## GaAs, Sn-for-Ga substitution (Sn_Ga), in the q = +1 charge state
r²SCAN results
As Bader charge averaged over 4 atoms located 2.6 Å from the center of the defect: -0.66 e
Ga Bader charge averaged over 11 atoms located 4.1 Å from the center of the defect: 0.67 e